Simulation summary

PBEsol gives tetragonal MnFeAl2 intermetallic in P4/mmm (under uniaxial strain of -1.5% in the [100] direction) an average DOS within approximately ±0.2 eV of the Fermi level of 0.806 states/eV per atom, an average Fermi velocity of 2.633 10⁵ m/s, a degree of spin polarisation around EF of -59.95 %, a largest local magnetic moment (spin contribution) of 2.081 μ_B, a strain energy of 1.681 meV atom⁻¹ and a uniaxial stress (+ tensile, − compressive) of -2.719 GPa.
In experiments on SiO2 (P42/mnm), the formation enthalpy is -874.4 kJ/mol, or -3.0207 eV/atom (stishovite, 298 K). r2SCAN predicts that stishovite (SiO2) in P4_2/mnm has an enthalpy of formation of -2.9 eV/atom.
PBE predicts that monoclinic Cd4P6ICl in C2 ((010) in-plane biaxial strain of -0.8%) has a volume of 24 Å³ per atom.
SevenNet-0 (machine-learned potential) gives La2Mn3AuSi4 in P-4m2 a volume of 18 Å³ per atom.
LAK predicts that monoclinic tin germanide SnGe5 in P2_1 (remark: doubtful: it includes the strain energy of another functional's geometry) has an enthalpy of formation of 0.3 eV/atom.
PBE predicts that rhombohedral TaNbMo3 intermetallic in R3m has a calculated VBM–CBM gap of 0.0 eV.
PBE gives orthorhombic titanium tantalum oxide TiTaO4 in Cmmm (under uniaxial strain of -2% in the [010] direction) a lattice parameter a of 6.671 Å, a b-axis lattice constant of 6.677 Å, a lattice constant c of 3.049 Å, a mass density of 7.159 g/cm³, a mean distance to the closest neighbouring atom of 2.007 Å and a minimum first-shell distance around Ti of 2.007 Å.
LDA gives monoclinic Ni4GeSi3 in Pm an enthalpy of formation of -0.5 eV/atom.